Calculated properties

According to GGA-PBEsol, Ge3N4 in I-43d has an energy relative to the P63/m structure of 48.34 meV/atom.

According to SCAN, β-N4Si3 in P63/m (starting from the P63 structure) (remark: doubtful: it includes the strain energy of another functional's geometry) has an energy relative to the P63/m structure of 0.17 meV/atom.